We ran DFT-PBEsol on YScSi2O7 [C2] (+3% biaxial strain in the (010) plane, other dimensions held) and found that its mean NN distance is 1.749 Å, its distance from yttrium to the closest atom in its first coordination shell is 2.247 Å and its first-shell Y bond distance (max.) is 2.452 Å.